Formula  Space group  Case  Method  Remark  Result
4H-SiC  P6₃mc, #186  Al at the Si position adjacent to a Si-on-C antisite defect (Al_Si–Si_C), on the quasi-cubic site of C and the quasi-cubic site of Si, net spin 1 μB at charge 0 and 0 μB at charge -1  HISS + one-dimensional multiphonon theory with HSE06 coupling  the pair isn't bound at some charges; other routes probably dominate; such values missed their lab check badly, and real capture can be far faster  direct multiphonon capture cross-section at 300 K (electron capture at charge 0) 2.5e-23 cm²
monoclinic ZrO2  P21/c  Ge on Zr's site next to Hf on Zr's site, charge +1, spin 1/2, about C1 symmetry, nucleus: O with 1 Hf at 2.13 Å and 2 Zr at 2.21 to 2.22 Å, with the most spin  HSE06  -  net p spin on the atom (in its PAW sphere) 0.636 electrons